Calculated properties

HSE06 predicts that kesterite Cu2CdGeS4 has a calculated direct gap Eg^dir of 1.64 eV. When Cu2CdGeS4 (orthorhombic, Pmn21) is measured, the band gap is 2.05 eV.
HSE06 gives cesium rubidium phosphide (CsRb2P) in Fm-3m a calculated direct gap Eg^dir of 1.95 eV.
HSEsol predicts that Mg2SiSe4 in I-4 has a calculated direct gap Eg^dir of 3.32 eV, a calculated density of 3.74 g/cc and an E_compound − E_competing phases of 76 meV/atom.
r²SCAN+D4 gives SeOCl2 in P21 a calculated direct gap Eg^dir of 2.93 eV.
HSE06 gives Cu2O in Pn-3m a calculated direct gap Eg^dir of 2.06 eV. As measured, Cu2O (Pn-3m) has a band gap of 2.0 eV (bulk).
r2SCAN gives calcium protactinium arsenide (CaPa2As4) in Cc (no spin) a calculated direct gap Eg^dir of 0.25 eV.
r2SCAN predicts that strontium calcium copper oxide (SrCaCuO3) in Imm2 has a calculated direct gap Eg^dir of 1.27 eV.
r²SCAN+rVV10 gives copper gallium oxide (CuGa2O4) in I41/amd a calculated direct gap Eg^dir of 0.64 eV.